Calculated properties

Crystal  Case  Method  Remark  Result
amorphous Al2O3 with 7.2 OH/nm²  reaction O-H* + MoCl5 → O-MoCl4* + HCl at a full inhibitor layer of dichlorodimethylsilane (bound by SiMe2Cl2 + H* → SiC2H6Cl* + HCl; 3.6 per nm²), less one molecule per cell,, 1.11 nm² surface unit cell, gas-phase pressure of 10 Pa  transition-state theory on optB88-vdW//r²SCAN+rVV10  not checked against measurements; one patch of a glass that a learned potential made; the slab has a lower form; with estimated vibrations  common logarithm of the net per-site reaction rate in s⁻¹ at 250 °C, competition from other reactions ignored -4.9; common logarithm of the net per-site reaction rate in s⁻¹ at 400 °C, competition from other reactions ignored -4.0; common logarithm of the net per-site reaction rate in s⁻¹ at 550 °C, competition from other reactions ignored -3.4
amorphous SiO2 with 4.1 OH/nm²  reaction [C6H5N]H* + MoO2Cl2 → [C6H5N]MoO2Cl* + HCl at a full inhibitor layer of aniline (bound by aniline + OH* → C6H6N* + H2O; 3.4 per nm²), 1.45 nm² surface unit cell, gas-phase pressure of 10 Pa  transition-state theory on HSE06-D3(BJ)//r²SCAN+rVV10  not checked against measurements; one patch of a glass that a learned potential made; the slab has a lower form; with estimated vibrations  common logarithm of the net per-site reaction rate in s⁻¹ at 250 °C, competition from other reactions ignored -11.7; common logarithm of the net per-site reaction rate in s⁻¹ at 400 °C, competition from other reactions ignored -9.2; common logarithm of the net per-site reaction rate in s⁻¹ at 550 °C, competition from other reactions ignored -7.5
a-Si3N4 surface bearing 4.3 NH2 groups and 4.3 NH groups per nm²  reaction N-H* + MoCl5 → N-MoCl4* + HCl at a full inhibitor layer of CF3C2H4SH (bound by CF3C2H4SH + NH2* → C3H4SF3* + NH3; 3.4 per nm²), 1.16 nm² surface unit cell, gas-phase pressure of 10 Pa  transition-state theory on rev-vdW-DF2//r²SCAN+rVV10  not checked against measurements; from a constrained structure, not a true saddle; its edge-sharing tetrahedra may be unusually reactive; one patch of a glass that a learned potential made; the separated products may be too high; the slab has a lower form; with estimated vibrations  common logarithm of the net per-site reaction rate in s⁻¹ at 250 °C, competition from other reactions ignored -10.1; common logarithm of the net per-site reaction rate in s⁻¹ at 400 °C, competition from other reactions ignored -8.3; common logarithm of the net per-site reaction rate in s⁻¹ at 550 °C, competition from other reactions ignored -7.1
Ru(0001) (clean surface)  reaction Ru(tmm)(CO)3 → Ru(tmm)(CO)3* (between the inhibitors; Ru(tmm)(CO)3 = tricarbonyl(trimethylenemethane)ruthenium) at a full inhibitor layer of ethanol (bound by EtOH → C2H5O* + ½ H2; 5.7 per nm²), less one molecule per cell,, 1.57 nm² surface unit cell, gas-phase pressure of 10 Pa  transition-state theory on r²SCAN+rVV10  not checked against measurements; from a constrained structure, not a true saddle; the inhibitors move aside, over an unknown barrier; the top may be a constrained point on the way into the layer; with estimated vibrations  common logarithm of the net per-site reaction rate in s⁻¹ at 150 °C, competition from other reactions ignored -4.5; common logarithm of the net per-site reaction rate in s⁻¹ at 250 °C, competition from other reactions ignored -4.0; common logarithm of the net per-site reaction rate in s⁻¹ at 350 °C, competition from other reactions ignored -3.6
bare W(110)  reaction [C4H12NSi]* + Ta(NMe2)5 → NMe2* + [C4H12NSi]Ta(NMe2)4* (Ta(NMe2)5 = pentakis(dimethylamido)tantalum) at a full inhibitor layer of bis(dimethylamino)dimethylsilane (bound by SiMe2(NMe2)2 → SiC4H12N* + C2H6N*; 1.3 per nm²), 1.48 nm² cell, gas at 10 Pa  transition-state theory on r²SCAN+rVV10  not checked against measurements; from a constrained structure, not a true saddle; the final products' energy is unknown; with estimated vibrations  common logarithm of the net per-site reaction rate in s⁻¹ at 150 °C, competition from other reactions ignored -48.9; common logarithm of the net per-site reaction rate in s⁻¹ at 250 °C, competition from other reactions ignored -40.8; common logarithm of the net per-site reaction rate in s⁻¹ at 350 °C, competition from other reactions ignored -35.2
amorphous HfO2 with 6.7 OH/nm²  reaction [C2H3O2]* + Ru(tmm)(CO)3 → [C2H3O2]Ru(tmm)(CO)2* + CO (Ru(tmm)(CO)3 = tricarbonyl(trimethylenemethane)ruthenium) at a full inhibitor layer of acetic acid (bound by AcOH + OH* → C2H3O2* + H2O; 6.7 per nm²), 1.19 nm² surface unit cell, gas-phase pressure of 10 Pa  transition-state theory on ωB97M-V//r²SCAN+rVV10  not checked against measurements; an unconfirmed saddle; one patch of a glass that a learned potential made; with estimated vibrations  common logarithm of the net per-site reaction rate in s⁻¹ at 150 °C, competition from other reactions ignored -15.4; common logarithm of the net per-site reaction rate in s⁻¹ at 250 °C, competition from other reactions ignored -12.6; common logarithm of the net per-site reaction rate in s⁻¹ at 350 °C, competition from other reactions ignored -10.6